First-principles data

| compound | symmetry | case | theory | remark | result | experiment |
|---|---|---|---|---|---|---|
| GeSb2Se4 | - | nanosheet, -1% biaxial strain in its plane | DFT-LDA | doubtful | ionization energy 5.78 eV | - |
| CsNaGeBr6 | F-43m | - | GGA-PBEsol | - | VRH shear modulus G 5.30 GPa; aggregate Young's modulus Y (VRH) 14.09 GPa; C11 26.68 GPa; C12 7.34 GPa; C44 3.46 GPa | - |
| tetragonal BaFe2As2 | I4/mmm | - | GGA-PBEsol | - | DOS within ~0.2 eV of EF 0.618 states/eV per atom | - |
| TaSiCSn | Pmm2 | - | r²SCAN | - | calculated band gap Eg 0.00 eV | - |
| Al2GaBAs4 | Pmm2 | - | MACE-MPA-0 (machine-learned potential) | - | ΔHf -0.20 eV per atom | - |
| AlBN2 | R3m | +1% biaxial strain in the (0001) plane | PET-OMat-S (machine-learned potential) | without LO-TO splitting | highest Γ-point phonon frequency 998 1/cm | - |
| Fe2PtNi | Pmm2 | - | r²SCAN | - | average volume per atom 12.9 Å3/atom | - |
| BN | - | nanosheet | HSE | - | calculated band gap Eg 5.61 eV | - |
| SnSi4C5 | I-4m2 | +1.5% biaxial strain in the (100) plane | GGA-PBE | - | unit-cell parameter c 23.04 Å; ρ_calc 4.087 g/cm3; mean NN distance 1.945 Å; shortest bond length from Sn to its first coordination sphere 2.150 Å; longest Sn bond length in the first coordination shell 2.158 Å; out-of-plane strain normal to (100) -0.444 % | - |
| YGaIn2N4 | P3m1 | - | PBE0@PBE | - | calculated minimum direct energy gap 1.889 eV | - |
| ordered Hf0.5Zr0.5SnSe4 | - | nanosheet | GGA-PBEsol | - | electron affinity 5.23 eV | - |
| SnC | R3m | - | PET-MAD-S 1.6 (machine-learned potential) | - | average volume per atom 16.1 Å3/atom | - |
| TeMoO6 | P4/mbm | at 15 GPa | CHGNet 0.3.0 (machine-learned potential) | - | average volume per atom 12.3 Å3/atom | - |
| ordered Hf0.5Ti0.5O2 | Pc | - | GGA-PBE | without LO-TO splitting | highest Γ-point phonon frequency 758 1/cm | - |
| BaSrZrTiO6 | F-43m | - | GGA-PBE | - | average volume per atom 13.7 Å3/atom | - |
| HgB2CGe | Pmn21 | - | rSCAN | - | DOS within ~0.2 eV of EF 0.175 states/eV per atom | - |
| Bi2PrO4I | P4/mmm | at 4 GPa | GGA-PBEsol | - | DOS within ~0.2 eV of EF 1.046 states/eV per atom; spin polarisation of the electronic states near the Fermi level 97.22 %; maximum local spin moment 1.765 μ_B | - |
| Fe3Co5 | Pmm2 | +0.75% uniaxial strain along [001] | GGA-PBE | - | DOS within ~0.2 eV of EF 0.869 states/eV per atom; spin polarisation of the electronic states near the Fermi level -64.44 %; maximum local spin moment 2.755 μ_B; ΔE vs. the undeformed cell 0.500 meV/atom; longitudinal stress in uniaxial tension (+) or compression (−) 2.033 GPa | - |
| wurtzite ZnO | P63mc | - | GGA-PBE | - | ρ_calc 5.444 g/cm3; mean NN distance 2.003 Å; cell parameter a 3.287 Å; unit-cell parameter c 5.306 Å; minimum Zn–neighbor distance d_min 2.003 Å | density 5.66 g/cm³ (hexagonal), a = 3.249, c = 5.205 Å (wurtzite, synthetic) |
| SnGe6C | P3m1 | +3% uniaxial strain along [0001], other dimensions held | rev-vdW-DF2 | - | DOS within ~0.2 eV of EF 0.069 states/eV per atom | - |
| ordered Sn0.5Ge0.5O2 | - | nanosheet, -1.6% uniaxial strain along a shortest lattice vector | PET-MAD-S 1.6 (machine-learned potential) | without LO-TO splitting | highest Γ-point phonon frequency 641 1/cm | - |
| TaSiC2 | P3m1 | P3m1 order with 38% unlike pairs | GGA-PBE | - | calculated band gap Eg 0.00 eV | - |
| B2NP | P3m1 | -1% uniaxial strain along [1-100] | MACE-MPA-0 (machine-learned potential) | - | ΔE vs. the undeformed cell 0.619 meV/atom; longitudinal stress in uniaxial tension (+) or compression (−) -2.225 GPa | - |
| BiSnSbTe4 | - | nanosheet | revTPSS | - | CBM effective mass 0.11 m0 | - |